Relaxed structures from a DFT study of ZrSi2 (Cmcm); C49 structure, axes c < a < b, in tension along [001]

They can include metastable forms, forms that only their symmetry keeps from distorting, and reference structures, such as a clean host or a free molecule. Many lattices were held, and may come from another functional.

The crystal (ZrSi2), relaxed in r2SCAN with its tensile strain held at 1% and its other strains free:
{"group": "Cmcm", "cell": {"a": 3.677, "b": 14.83, "c": 3.703}, "sites": [["Si", "4c", 0, 0.2499, 0.75], ["Si", "4c", 0, 0.4485, 0.25], ["Zr", "4c", 0, 0.1058, 0.25]]}

The crystal (ZrSi2), relaxed in r2SCAN with its tensile strain held at 2.5% and its other strains free:
{"group": "Cmcm", "cell": {"a": 3.664, "b": 14.777, "c": 3.758}, "sites": [["Si", "4c", 0, 0.2496, 0.75], ["Si", "4c", 0, 0.4486, 0.25], ["Zr", "4c", 0, 0.1057, 0.25]]}

The crystal (ZrSi2), relaxed in r2SCAN with its tensile strain held at 5% and its other strains free:
{"group": "Cmcm", "cell": {"a": 3.645, "b": 14.7, "c": 3.85}, "sites": [["Si", "4c", 0, 0.2491, 0.75], ["Si", "4c", 0, 0.4489, 0.25], ["Zr", "4c", 0, 0.1054, 0.25]]}

The crystal (ZrSi2), relaxed in r2SCAN with its tensile strain held at 7.5% and its other strains free:
{"group": "Cmcm", "cell": {"a": 3.628, "b": 14.589, "c": 3.941}, "sites": [["Si", "4c", 0, 0.2485, 0.25], ["Si", "4c", 0, 0.4492, 0.75], ["Zr", "4c", 0, 0.1049, 0.75]]}

The crystal (ZrSi2), relaxed in r2SCAN with its tensile strain held at 10% and its other strains free:
{"group": "Cmcm", "cell": {"a": 3.613, "b": 14.454, "c": 4.033}, "sites": [["Si", "4c", 0, 0.2478, 0.75], ["Si", "4c", 0, 0.4497, 0.25], ["Zr", "4c", 0, 0.1041, 0.25]]}

The crystal (ZrSi2), relaxed in r2SCAN with its tensile strain held at 12.5% and its other strains free:
{"group": "Cmcm", "cell": {"a": 3.594, "b": 14.398, "c": 4.125}, "sites": [["Si", "4c", 0, 0.247, 0.75], ["Si", "4c", 0, 0.4503, 0.25], ["Zr", "4c", 0, 0.1039, 0.25]]}

The crystal (ZrSi2), relaxed in r2SCAN with its tensile strain held at 15% and its other strains free:
{"group": "Cmcm", "cell": {"a": 3.575, "b": 14.336, "c": 4.216}, "sites": [["Si", "4c", 0, 0.2463, 0.75], ["Si", "4c", 0, 0.451, 0.25], ["Zr", "4c", 0, 0.1037, 0.25]]}

The crystal (ZrSi2), relaxed in r2SCAN with its tensile strain held at 17.5% and its other strains free:
{"group": "Cmcm", "cell": {"a": 3.571, "b": 14.271, "c": 4.308}, "sites": [["Si", "4c", 0, 0.2459, 0.75], ["Si", "4c", 0, 0.4514, 0.25], ["Zr", "4c", 0, 0.1034, 0.25]]}

The crystal (ZrSi2), relaxed in r2SCAN with its tensile strain held at 20% and its other strains free:
{"group": "Cmcm", "cell": {"a": 3.548, "b": 14.248, "c": 4.4}, "sites": [["Si", "4c", 0, 0.2455, 0.75], ["Si", "4c", 0, 0.4514, 0.25], ["Zr", "4c", 0, 0.1032, 0.25]]}

The crystal (ZrSi2), relaxed in r2SCAN with its tensile strain held at 22.5% and its other strains free:
{"group": "Cmcm", "cell": {"a": 3.526, "b": 14.212, "c": 4.491}, "sites": [["Si", "4c", 0, 0.245, 0.75], ["Si", "4c", 0, 0.4513, 0.25], ["Zr", "4c", 0, 0.103, 0.25]]}

The crystal (ZrSi2), relaxed in r2SCAN with its tensile strain held at 27.5% and its other strains free:
{"group": "Cmcm", "cell": {"a": 3.454, "b": 14.147, "c": 4.675}, "sites": [["Si", "4c", 0, 0.2435, 0.25], ["Si", "4c", 0, 0.4487, 0.75], ["Zr", "4c", 0, 0.1024, 0.75]]}

The crystal (ZrSi2), relaxed in r2SCAN with its tensile strain held at 25% and its other strains free:
{"group": "Cmcm", "cell": {"a": 3.503, "b": 14.175, "c": 4.583}, "sites": [["Si", "4c", 0, 0.2446, 0.75], ["Si", "4c", 0, 0.4503, 0.25], ["Zr", "4c", 0, 0.1027, 0.25]]}

The crystal (ZrSi2), relaxed in PBEsol with its tensile strain held at 1% and its other strains free:
{"group": "Cmcm", "cell": {"a": 3.664, "b": 14.539, "c": 3.696}, "sites": [["Si", "4c", 0, 0.2498, 0.75], ["Si", "4c", 0, 0.4461, 0.25], ["Zr", "4c", 0, 0.1047, 0.25]]}

The crystal (ZrSi2), relaxed in PBEsol with its tensile strain held at 2.5% and its other strains free:
{"group": "Cmcm", "cell": {"a": 3.648, "b": 14.491, "c": 3.751}, "sites": [["Si", "4c", 0, 0.2494, 0.25], ["Si", "4c", 0, 0.4462, 0.75], ["Zr", "4c", 0, 0.1045, 0.75]]}

The crystal (ZrSi2), relaxed in PBEsol with its tensile strain held at 5% and its other strains free:
{"group": "Cmcm", "cell": {"a": 3.627, "b": 14.392, "c": 3.842}, "sites": [["Si", "4c", 0, 0.2486, 0.75], ["Si", "4c", 0, 0.4462, 0.25], ["Zr", "4c", 0, 0.1041, 0.25]]}

The crystal (ZrSi2), relaxed in PBEsol with its tensile strain held at 7.5% and its other strains free:
{"group": "Cmcm", "cell": {"a": 3.605, "b": 14.284, "c": 3.934}, "sites": [["Si", "4c", 0, 0.2478, 0.75], ["Si", "4c", 0, 0.4461, 0.25], ["Zr", "4c", 0, 0.1036, 0.25]]}

The crystal (ZrSi2), relaxed in PBEsol with its tensile strain held at 10% and its other strains free:
{"group": "Cmcm", "cell": {"a": 3.581, "b": 14.195, "c": 4.025}, "sites": [["Si", "4c", 0, 0.2467, 0.75], ["Si", "4c", 0, 0.4463, 0.25], ["Zr", "4c", 0, 0.1032, 0.25]]}

The crystal (ZrSi2), relaxed in PBEsol with its tensile strain held at 12.5% and its other strains free:
{"group": "Cmcm", "cell": {"a": 3.557, "b": 14.122, "c": 4.116}, "sites": [["Si", "4c", 0, 0.2456, 0.75], ["Si", "4c", 0, 0.4467, 0.25], ["Zr", "4c", 0, 0.1027, 0.25]]}

The crystal (ZrSi2), relaxed in PBEsol with its tensile strain held at 15% and its other strains free:
{"group": "Cmcm", "cell": {"a": 3.54, "b": 14.064, "c": 4.208}, "sites": [["Si", "4c", 0, 0.2449, 0.25], ["Si", "4c", 0, 0.4469, 0.75], ["Zr", "4c", 0, 0.1026, 0.75]]}

The crystal (ZrSi2), relaxed in PBEsol with its tensile strain held at 17.5% and its other strains free:
{"group": "Cmcm", "cell": {"a": 3.522, "b": 14.021, "c": 4.299}, "sites": [["Si", "4c", 0, 0.2443, 0.75], ["Si", "4c", 0, 0.4467, 0.25], ["Zr", "4c", 0, 0.1023, 0.25]]}

The crystal (ZrSi2), relaxed in PBEsol with its tensile strain held at 22.5% and its other strains free:
{"group": "Cmcm", "cell": {"a": 3.428, "b": 13.862, "c": 4.482}, "sites": [["Si", "4c", 0, 0.2409, 0.75], ["Si", "4c", 0, 0.4398, 0.25], ["Zr", "4c", 0, 0.1011, 0.25]]}

The crystal (ZrSi2), relaxed in PBEsol with its tensile strain held at 20% and its other strains free:
{"group": "Cmcm", "cell": {"a": 3.484, "b": 13.96, "c": 4.391}, "sites": [["Si", "4c", 0, 0.243, 0.75], ["Si", "4c", 0, 0.4445, 0.25], ["Zr", "4c", 0, 0.1019, 0.25]]}

The crystal (ZrSi2), relaxed in RPBE with its tensile strain held at 1% and its other strains free:
{"group": "Cmcm", "cell": {"a": 3.711, "b": 14.857, "c": 3.732}, "sites": [["Si", "4c", 0, 0.2499, 0.75], ["Si", "4c", 0, 0.4473, 0.25], ["Zr", "4c", 0, 0.1055, 0.25]]}

The crystal (ZrSi2), relaxed in RPBE with its tensile strain held at 2.5% and its other strains free:
{"group": "Cmcm", "cell": {"a": 3.696, "b": 14.808, "c": 3.788}, "sites": [["Si", "4c", 0, 0.2495, 0.75], ["Si", "4c", 0, 0.4474, 0.25], ["Zr", "4c", 0, 0.1053, 0.25]]}

The crystal (ZrSi2), relaxed in RPBE with its tensile strain held at 5% and its other strains free:
{"group": "Cmcm", "cell": {"a": 3.675, "b": 14.718, "c": 3.88}, "sites": [["Si", "4c", 0, 0.2489, 0.75], ["Si", "4c", 0, 0.4475, 0.25], ["Zr", "4c", 0, 0.105, 0.25]]}

The crystal (ZrSi2), relaxed in RPBE with its tensile strain held at 7.5% and its other strains free:
{"group": "Cmcm", "cell": {"a": 3.656, "b": 14.597, "c": 3.972}, "sites": [["Si", "4c", 0, 0.2482, 0.75], ["Si", "4c", 0, 0.4477, 0.25], ["Zr", "4c", 0, 0.1043, 0.25]]}

The crystal (ZrSi2), relaxed in RPBE with its tensile strain held at 10% and its other strains free:
{"group": "Cmcm", "cell": {"a": 3.636, "b": 14.496, "c": 4.065}, "sites": [["Si", "4c", 0, 0.2473, 0.75], ["Si", "4c", 0, 0.448, 0.25], ["Zr", "4c", 0, 0.1038, 0.25]]}

The crystal (ZrSi2), relaxed in RPBE with its tensile strain held at 12.5% and its other strains free:
{"group": "Cmcm", "cell": {"a": 3.617, "b": 14.416, "c": 4.157}, "sites": [["Si", "4c", 0, 0.2465, 0.75], ["Si", "4c", 0, 0.4486, 0.25], ["Zr", "4c", 0, 0.1034, 0.25]]}

The crystal (ZrSi2), relaxed in RPBE with its tensile strain held at 15% and its other strains free:
{"group": "Cmcm", "cell": {"a": 3.598, "b": 14.363, "c": 4.25}, "sites": [["Si", "4c", 0, 0.2458, 0.75], ["Si", "4c", 0, 0.4493, 0.25], ["Zr", "4c", 0, 0.1032, 0.25]]}

The crystal (ZrSi2), relaxed in RPBE with its tensile strain held at 17.5% and its other strains free:
{"group": "Cmcm", "cell": {"a": 3.582, "b": 14.315, "c": 4.342}, "sites": [["Si", "4c", 0, 0.2452, 0.75], ["Si", "4c", 0, 0.4494, 0.25], ["Zr", "4c", 0, 0.103, 0.25]]}

The crystal (ZrSi2), relaxed in RPBE with its tensile strain held at 20% and its other strains free:
{"group": "Cmcm", "cell": {"a": 3.556, "b": 14.269, "c": 4.434}, "sites": [["Si", "4c", 0, 0.2444, 0.75], ["Si", "4c", 0, 0.4488, 0.25], ["Zr", "4c", 0, 0.1026, 0.25]]}

The crystal (ZrSi2), relaxed in RPBE with its tensile strain held at 22.5% and its other strains free:
{"group": "Cmcm", "cell": {"a": 3.532, "b": 14.226, "c": 4.527}, "sites": [["Si", "4c", 0, 0.2438, 0.75], ["Si", "4c", 0, 0.4479, 0.25], ["Zr", "4c", 0, 0.1024, 0.25]]}

The crystal (ZrSi2), relaxed in RPBE with its tensile strain held at 25% and its other strains free:
{"group": "Cmcm", "cell": {"a": 3.147, "b": 14.234, "c": 4.619}, "sites": [["Si", "4c", 0, 0.2355, 0.75], ["Si", "4c", 0, 0.4191, 0.25], ["Zr", "4c", 0, 0.0994, 0.25]]}

The crystal (ZrSi2), relaxed in RPBE with its tensile strain held at 24.37% and its other strains free:
{"group": "Cmcm", "cell": {"a": 3.5, "b": 14.182, "c": 4.596}, "sites": [["Si", "4c", 0, 0.2429, 0.75], ["Si", "4c", 0, 0.4461, 0.25], ["Zr", "4c", 0, 0.1021, 0.25]]}

The crystal (ZrSi2), relaxed in RPBE with its tensile strain held at 23.75% and its other strains free:
{"group": "Cmcm", "cell": {"a": 3.506, "b": 14.18, "c": 4.573}, "sites": [["Si", "4c", 0, 0.2429, 0.75], ["Si", "4c", 0, 0.4459, 0.25], ["Zr", "4c", 0, 0.1021, 0.25]]}

The crystal (ZrSi2), relaxed in RPBE with its tensile strain held at 24.37% and its other strains free:
{"group": "Cmcm", "cell": {"a": 3.487, "b": 14.131, "c": 4.596}, "sites": [["Si", "4c", 0, 0.2421, 0.75], ["Si", "4c", 0, 0.4434, 0.25], ["Zr", "4c", 0, 0.1016, 0.25]]}

The crystal (ZrSi2), relaxed in RPBE with its tensile strain held at 23.14% and its other strains free:
{"group": "Cmcm", "cell": {"a": 3.518, "b": 14.201, "c": 4.55}, "sites": [["Si", "4c", 0, 0.2432, 0.75], ["Si", "4c", 0, 0.4469, 0.25], ["Zr", "4c", 0, 0.1023, 0.25]]}
